Calculated properties

LaYCu2 (Fm-3m); hybrid DFT (HSE06) (remark: doubtful: it includes the strain energy of another functional's geometry); enthalpy of formation: -0.18 eV per atom
monoclinic Ti3Nb2Cr2 (C2/m); MACE-MPA-0 (machine-learned potential); enthalpy of formation: 0.07 eV per atom